First-principles data

Task: estimate the transition-state theory on HSE06-D3(BJ)//r²SCAN+rVV10 with a ωB97M-V cluster correction result for the reaction O-SiH3* + iPrOH → O-SiH2(OiPr)* + H2 (co-reactant's ligand exchange; following O-H* + SiH3(NiPr2) → O-SiH3* + HNiPr2; the grafted Si is bonded to one O of the surface) on α-cristobalite SiO2(101) with a single-silanol surface concentration of 4.9 × 10¹⁴ cm⁻² (computational cell spanning 1.63 nm^2) (remark: r2SCAN+rVV10 missed its lab check on barriers; a higher saddle may lie on the way).
Answer: common logarithm of the rate coefficient in s⁻¹ for reaction from the adsorbed state at T = 300 °C -1.4 and common logarithm of the rate coefficient in s⁻¹ for reaction from the adsorbed state at T = 400 °C 0.5